We ran strained cells' stresses (r²SCAN+U+rVV10) on PbCuAsO4 (space group P-1, #2) and found that its longitudinal modulus M passed to AMSET is 69 GPa.
When Cu2ZnGeTe2S2 (space group Pmn21, #31) (temperature: 600, carriers: electrons, doping: 19) is calculated with r2SCAN, the longitudinal modulus M passed to AMSET is 102 GPa.
When spinel Lu2CdSe4 is calculated with strained cells' stresses (r²SCAN+rVV10), the longitudinal modulus M passed to AMSET is 90 GPa.
We ran strained cells' stresses (r²SCAN+rVV10) on ottemannite Sn2S3 (temperature: 600, carriers: holes, doping: 19) and found that its longitudinal modulus M passed to AMSET is 56 GPa.
When Cd3Se2S (space group Cmc21) is calculated with strained cells' stresses (r²SCAN+rVV10), the longitudinal modulus M passed to AMSET is 76 GPa.
When tetradymite Bi2Te2S is calculated with strained cells' stresses (r²SCAN+D4), the longitudinal modulus M passed to AMSET is 50 GPa.
When GeSi2S6 (space group C2/c, #15) is calculated with strained cells' stresses (r²SCAN+rVV10), the longitudinal modulus M passed to AMSET is 61 GPa.
When Hg2BeTe3 (space group Cmc21, #36) is calculated with strained cells' stresses (r²SCAN+rVV10), the longitudinal modulus M passed to AMSET is 75 GPa.
When Ag2MgGeO4 (space group I-4, #82) is calculated with strained cells' stresses (r²SCAN), the longitudinal modulus M passed to AMSET is 118 GPa.
When Na2WO4 (space group Fd-3m) is calculated with strained cells' stresses (r²SCAN+U), the longitudinal modulus M passed to AMSET is 105 GPa.
When orthorhombic LaInO3 is calculated with strained cells' stresses (r²SCAN), the longitudinal modulus M passed to AMSET is 240 GPa.
When AgScSe2 (space group P3m1) (temperature: 300, bands: hse06, carriers: electrons, doping: 19) is calculated with strained cells' stresses (r²SCAN), the longitudinal modulus M passed to AMSET is 86 GPa.
We ran strained cells' stresses (r²SCAN+rVV10) on Ga2GeTe (space group I-42d, #122) (temperature: 300, carriers: electrons, doping: 19) and found that its longitudinal modulus M passed to AMSET is 101 GPa.
When stannite Cu2ZnSiS4 (space group I-42m) is calculated with strained cells' stresses (r²SCAN), the longitudinal modulus M passed to AMSET is 140 GPa.
We ran strained cells' stresses (r²SCAN+rVV10) on ScInSe2 (space group R-3m) and found that its longitudinal modulus M passed to AMSET is 86 GPa.
When Sr2GaGeP (space group P21/m, #11) is calculated with strained cells' stresses (r²SCAN), the longitudinal modulus M passed to AMSET is 76 GPa.
We ran strained cells' stresses (r²SCAN+rVV10) on In2TeSe2 (space group I41md, #109) and found that its longitudinal modulus M passed to AMSET is 33 GPa.
When Y6TeO12 (space group R-3, #148) is calculated with strained cells' stresses (r²SCAN), the longitudinal modulus M passed to AMSET is 255 GPa.
We ran strained cells' stresses (r²SCAN+rVV10) on Cd4ZnTe5 (space group R3m, #160) and found that its longitudinal modulus M passed to AMSET is 63 GPa.
We ran strained cells' stresses (r²SCAN+rVV10) on Al2GeS (space group I-42d, #122) and found that its longitudinal modulus M passed to AMSET is 121 GPa.
We ran strained cells' stresses (r²SCAN+rVV10) on K2PtS2 (space group Immm) (temperature: 600, bands: hse06, carriers: electrons, doping: 19) and found that its longitudinal modulus M passed to AMSET is 74 GPa.
When MgCN2 (space group R-3m, #166) is calculated with strained cells' stresses (r²SCAN+rVV10), the longitudinal modulus M passed to AMSET is 146 GPa.
When AlThSbO6 (space group P312, #149) is calculated with strained cells' stresses (r²SCAN), the longitudinal modulus M passed to AMSET is 291 GPa.
We ran strained cells' stresses (r²SCAN+rVV10) on TlPt2Se3 (space group P-3m1) (temperature: 900, bands: hse06, carriers: holes, doping: 19) and found that its longitudinal modulus M passed to AMSET is 73 GPa.